HSE06 predicts that a neutral F interstitial in GaAl4N5 in Cm (50-atom cell, from the pure elements) (remark: doubtful: it includes the strain energy of another functional's geometry) has an E_f of 2.02 eV.